First-principles data

Within PBEsol ΔSCF on r2SCAN+rVV10 geometries, a Cl atom (in Cl3Hf; bonded to Hf; one of 3 alike) of reacted HfCl4 (split into Cl3Hf (on F) and Cl (on Al)) on fluorinated α-Al2O3(1-102) bearing 8.2 terminal F and 8.2 bridging F per nm² (coverage 0.82 per nm²) (remark: not checked against measurements; the surface is metastable, as it has a lower form; other products may be lower) is found to have a Cl 2p3/2 core-level shift (CLS) from the line of Cl bound to Hf in gas-phase HfCl4 of 1.23 eV. Within r2SCAN ΔSCF on r2SCAN+rVV10 geometries, a Cl atom (bonded to Ir of the surface; one of 4 alike) of intact adsorbed SnCl4 on pristine Ir(111) (coverage 0.98 per nm²) (remark: not checked against measurements; partly dissociated, with a bond stretched by over 18%; at best metastable, as a reacted form is lower) is found to have a Cl 2p3/2 binding energy shift relative to Cl bonded to Sn in gas-phase SnCl4 (work function of the adsorbate-free surface added) of -3.25 eV, a Cl 2p3/2 BE shift, initial-state part (adsorbate-free surface WF added, reference: Cl bonded to Sn in gas-phase SnCl4) of -0.32 eV and an electronic relaxation part of the work-function-corrected chlorine 2p3/2 XPS shift vs. Cl attached to Sn in SnCl4 vapour (Φ of the adsorbate-free surface added) of -2.93 eV. Within HSE06 ΔSCF on r2SCAN+rVV10 geometries, a Cl atom (bonded to Mo, and to Ge of the surface; one of 4 alike) of intact adsorbed MoOCl4 on bare Ge(100) p(2×2) surface with tilted dimers (coverage 0.78 per nm²) (remark: not checked against measurements; at best metastable, as a reacted form is lower) is found to have a Cl 2p3/2 core-level shift (CLS) from the line of Cl bound to Mo in gas-phase MoOCl4 of -1.96 eV. Within HSE06 ΔSCF on r2SCAN+rVV10 geometries, a Cl atom (bonded to Mo) of intact adsorbed MoO2Cl2 on bare hexagonal La2O3(0001) surface (coverage 0.83 per nm²) (remark: not checked against measurements; a little less sure, as it converged slowly) is found to have a Cl 2p3/2 core-level shift (CLS) from the line of Cl bound to Mo in gas-phase MoO2Cl2 of -3.55 eV. Within PBEsol ΔSCF on r2SCAN+rVV10 geometries, a Cl atom (in Cl3Ti; bonded to Ti) of the adsorbed product of the step TiCl4 → TiCl3* + Cl* on clean AlN(10-10) surface (coverage 1.08 per nm²) (remark: not checked against measurements; the product may have lower forms) is found to have a Cl 2p3/2 core-level shift (CLS) from the line of Cl bound to Ti in gas-phase TiCl4 of -2.98 eV. A Cl atom (no bond to the surface; accepting 3 H bonds from O) of reacted ZrCl4 (split into Cl3Zr (on O) and Cl (with no bond to the surface)) on Si(111) slab with every first-layer Si terminated by a single OH (coverage 0.87 per nm²) was studied in PBEsol ΔSCF on r2SCAN+rVV10 geometries (remark: not checked against measurements; an idealized termination; other products may be lower), where its Cl 2p3/2 core-level shift (CLS) from the line of Cl bound to Zr in gas-phase ZrCl4 equals -3.84 eV. A Cl atom (in Cl3Hf; bonded to Hf; Cl-Hf 2.30 Å; one of 2 alike) of the adsorbed product of the step HfCl4 → HfCl3* + Cl* on bare α-quartz SiO2(0001), closed by siloxane bridges (coverage 0.70 per nm²) was studied in PBEsol ΔSCF on r2SCAN+rVV10 geometries (remark: not checked against measurements; the product may have lower forms), where its Cl 2p3/2 core-level shift (CLS) from the line of Cl bound to Hf in gas-phase HfCl4 equals -1.55 eV. Within PBEsol ΔSCF on r2SCAN+rVV10 geometries, a Cl atom (bonded to 2 Zn of the surface) of reacted HCl (split into Cl (on Zn) and H (on O)) on fluorinated wurtzite ZnO(10-10), with 11.9 F per nm² (coverage 0.75 per nm²) (remark: not checked against measurements; the surface is metastable, as it has a lower form; other products may be lower) is found to have a Cl 2p3/2 core-level shift (CLS) from the line of Cl bound to H in gas-phase HCl of -1.75 eV. Within PBEsol ΔSCF on r2SCAN+rVV10 geometries, a Cl atom (bonded to Ga of the surface; accepting an H bond from O) of reacted HCl (split into Cl (on Ga) and H (on O)) on bare (010)-oriented β-Ga2O3 surface (coverage 0.73 per nm²) (remark: not checked against measurements; the surface is metastable, as it has a lower form; other products may be lower) is found to have a Cl 2p3/2 core-level shift (CLS) from the line of Cl bound to H in gas-phase HCl of -2.74 eV. A Cl atom (bonded to W) of intact adsorbed WCl6 on clean NiAl(110) surface (coverage 1.08 per nm²) was studied in RPBE ΔSCF on r2SCAN+rVV10 geometries (remark: not checked against measurements; partly dissociated, with a bond stretched by over 18%; may be in another magnetic state; at best metastable, as a reacted form is lower; a charge-transfer final state, so the main line may lie higher), where its Cl 2p3/2 binding energy shift relative to Cl bonded to W in gas-phase WCl6 (work function of the adsorbate-free surface added) equals -3.40 eV. Within HSE06 ΔSCF on r2SCAN+rVV10 geometries, a Cl atom (in Cl5W; bonded to W; Cl-W 2.34 Å) of reacted WCl6 (split into Cl5W (on Hf and O) and Cl (on Hf)) on bare (-111) surface of monoclinic HfO2 (coverage 0.76 per nm²) (remark: not checked against measurements; other products may be lower; less sure, as electrons probably drifted into a level that the hole pulls down) is found to have a Cl 2p3/2 core-level shift (CLS) from the line of Cl bound to W in gas-phase WCl6 of -1.90 eV. A Cl atom (in Cl4Si2; bonded to Si; one of 4 alike) of the adsorbed product of the step N-Si(SiCl3)Cl2* + H → N-Si(SiCl3)Cl* + HCl (earlier: Si2Cl6 binds at N-H and loses Cl as HCl; SiCl3 = trichlorosilyl) on β-Si3N4 (0001) with surface densities of 6.0 nm⁻² for NH2 and 6.0 nm⁻² for NH (coverage 0.67 per nm²) was studied in r2SCAN ΔSCF on r2SCAN+rVV10 geometries (remark: not checked against measurements; the product may have lower forms), where its Cl 2p3/2 core-level shift (CLS) from the line of Cl bound to Si in gas-phase Si2Cl6 equals -1.93 eV, its initial-state contribution to the chlorine 2p3/2 chemical shift from chlorine bonded to silicon in Si2Cl6 vapour equals -1.07 eV and its final-state relaxation contribution to the Cl 2p3/2 chemical shift from chlorine bonded to silicon in the free Si2Cl6 molecule equals -0.86 eV.